Simulation summary

Formula & Symmetry & System & Theory & Remark & Result & experimental value \\
\hline
orthorhombic Cu$_{2}$SrGeSe$_{4}$ & Ama2 & - & HSEsol & - & net magnetization 0.00 μB per atom & - \\
cubic vanadium nickel silicide V$_{6}$NiSi(100) slab & Pm$\bar{3}$ & - & RPBE & - & energy of hydrogen adsorption with the revised Perdew–Burke–Ernzerhof (RPBE) functional -0.77 eV; energy of nitrogen adsorption with the revised Perdew–Burke–Ernzerhof (RPBE) functional -2.48 eV; DFT-RPBE ΔΔE_ads(H − N) 1.71 eV & - \\
tetragonal CuHfGeAs(001) slab & P4/nmm & sites: 1 & RPA, on RPBE's structures & - & adsorption energy ΔE$_{ads}$ of H at the random-phase approximation (RPA) level -0.42 eV & - \\
SrZn2Te3 & Cc & - & r²SCAN+rVV10 & - & net magnetization 0.00 μB per atom & - \\
rhombohedral InSbTe$_{3}$(11$\bar{2}$0) slab & R3m & - & r2SCAN meta-GGA & - & surface energy σ 0.28 J m-2 & - \\
rhombohedral tricalcium aluminate & R$\bar{3}$ & - & r²SCAN+U ΔSCF, scaled to measurement & in a strongly distorted host & estimated E$_{abs}$ (Ce³⁺, lowest 4f→5d) 2.96 eV & - \\
tetragonal bismuth oxytelluride & I4/mmm & - & DFT (PBEsol) & - & shear modulus 38 GPa; elastic modulus 99 GPa & - \\
monoclinic Y$_{4}$Se$_{3}$S$_{2}$(001) slab & C2/m & - & r2SCAN meta-GGA & - & surface energy σ 0.56 J m-2 & - \\
hexagonal W-Rh compound WRh$_{3}$ & P6$_{3}$/mmc & - & r2SCAN meta-GGA & - & bulk modulus B 312 GPa & - \\
orthorhombic Ti-Cu compound TiCu$_{2}$(001) slab & Cmcm & - & r2SCAN meta-GGA & - & work function φ 4.59 eV & - \\
tetragonal InCuSiTe$_{4}$(114) slab & I$\bar{4}$ & - & r²SCAN+rVV10 & may be polar & surface energy σ 0.58 J m-2 & - \\
rock salt scandium monosulfide & - & - & r²SCAN+rVV10 & - & ρ$_{calc}$ 3.65 g/cc; E$_{hull}$ (compound itself excluded from the hull) 14 meV per atom; cohesive energy 5.80 eV atom⁻¹; D(E$_{F}$) 0.50 per eV per atom & density = 3.59 g/cm³ (pycnometry) \\